First-principles data

Q: What does DFT-PBE give for a neutral O vacancy (site 1 of 2) in YSi2TaO8 [I-4m2] (36-atom cell, from the pure elements)?
A: The formation energy is 5.5 eV.

Q: What does PET-MAD-S 1.6+D3(BJ) (machine-learned potential) give for a neutral Ga vacancy defect (Vac$_{\mathrm{Ga}}$) (site 4 of 8) in ordered GaTe$_{0.5}$Se$_{0.5}$ [P3m1] (48-atom simulation cell, with respect to the elemental phases)?
A: The formation energy is 1.9 eV.

Q: What does DFT-PBE give for a neutral Ni vacancy defect (Vac$_{\mathrm{Ni}}$) in nickel trialuminide (NiAl$_{3}$) [Cmmm] (48-atom supercell, Ni-rich conditions) (remark: doubtful: it includes the strain energy of another functional's geometry)?
A: The formation energy is 1.6 eV.

Task: estimate the SCAN result for a neutral B interstitial defect (B$_{\mathrm{i}}$) in tantalum arsenide (TaAs) [P$\bar{6}$m2] (36-atom supercell, As-rich conditions) (remark: doubtful: it includes the strain energy of another functional's geometry).
Answer: formation energy 2.3 eV

Task: estimate the AM05 result for a neutral Ge interstitial in zinc-blende SiGe [F-43m] (32-atom cell, Ge-rich).
Answer: formation energy 3.0 eV

Q: What does PET-OMat-S (machine-learned potential) give for a neutral Al vacancy defect (Vac$_{\mathrm{Al}}$) (site 1 of 2) in thiogallate-type cadmium aluminum selenide (35-atom simulation cell, with respect to the elemental phases)?
A: The formation energy is 4.1 eV.

Task: estimate the DFT-PBEsol result for a neutral Ti vacancy in rock-salt TiN [Fm-3m] (32-atom cell, N-rich).
Answer: formation energy 0.0 eV

Q: What does PET-MAD-S 1.6+D3(BJ) (machine-learned potential) give for a neutral P-on-As antisite (site 2 of 3) in In2Al3P2As3 [R3m] (30-atom cell, from the pure elements)?
A: The formation energy is -0.1 eV.

Q: What does SCAN give for a neutral Ge-on-Zr antisite (site 2 of 2) in Zr2SiGeO8 [C2] (24-atom cell, from the pure elements) (remark: doubtful: it includes the strain energy of another functional's geometry)?
A: The formation energy is 8.3 eV.

Q: What does DFT (r2SCAN) give for neutral Co on the Ag site (Co$_{\mathrm{Ag}}$) in CoAgAl$_{2}$ intermetallic [P4/mmm] (32-atom simulation cell, with respect to the elemental phases) (remark: doubtful: it includes the strain energy of another functional's geometry)?
A: The formation energy is -0.1 eV.

Q: What does DFT-PBE give for neutral Pd on the In site (Pd$_{\mathrm{In}}$) in palladium indium antimonide Pd$_{2}$InSb [P4/mmm] (32-atom simulation cell, with respect to the elemental phases) (remark: doubtful: it includes the strain energy of another functional's geometry)?
A: The formation energy is -0.2 eV.

Task: estimate the DFT-PBEsol result for neutral Cl on the N site (Cl$_{\mathrm{N}}$) in Cu$_{2}$ScN$_{2}$Cl [P$\bar{6}$m2] (24-atom simulation cell, with respect to the elemental phases).
Answer: formation energy -1.9 eV

Q: What does DFT (r2SCAN) give for a neutral Si vacancy defect (Vac$_{\mathrm{Si}}$) (next to 3 Pd, 2 Si and 4 Ti) in titanium palladium silicide TiPdSi$_{2}$ [Pmc2$_{1}$] (32-atom simulation cell, with respect to the elemental phases)?
A: The formation energy is 1.0 eV.

Task: estimate the MACE-MPA-0 (machine-learned potential) result for a neutral Ti vacancy defect (Vac$_{\mathrm{Ti}}$) in TiBrCl [P4/nmm] (24-atom simulation cell, with respect to the elemental phases).
Answer: formation energy -1.5 eV

Q: What does DFT-PBE give for neutral Al on the Rh site (Al$_{\mathrm{Rh}}$) in B2 RhAl (32-atom supercell, Rh-rich conditions) (remark: doubtful: it includes the strain energy of another functional's geometry)?
A: The formation energy is 5.0 eV.

Task: estimate the optB88-vdW result for a neutral Te vacancy defect (Vac$_{\mathrm{Te}}$) (site 4 of 8) in ordered Mo$_{0.25}$W$_{0.75}$Te$_{2}$ [Pm] (24-atom simulation cell, with respect to the elemental phases) (remark: doubtful: it includes the strain energy of another functional's geometry).
Answer: formation energy 2.3 eV